First-principles data

At the LAK level, monoclinic Ta2Nb2CN3 (Cm, monoclinic) (uniaxial strain ∥ [100]: -3%) shows a D(E) averaged from about 0.2 eV below to about 0.2 eV above EF of 0.304 states/eV per atom.